Simulation summary

compound & symmetry & theory & result \\
\hline
Ir(001) bonded to LaScO3(010) & - & r2SCAN+rVV10 with HSE06 band edges & electron barrier 3.59 eV \\
Ba3BiRu2O9 & C2/c & r2SCAN with spin–orbit coupling & magnetic anisotropy constant 0.0073 MJ/m³; magnetic anisotropy energy 0.0052 meV per magnetic atom \\
Pt3Bi5Te & P2/m & r2SCAN+rVV10 & field gradient's asymmetry (Te) 0.59 \\
CaPt2AlSi & I-4m2 & r2SCAN meta-GGA & field gradient Vzz (Pt) 11.3 ×10²¹ V/m²; field gradient's asymmetry (Pt) 0.91 \\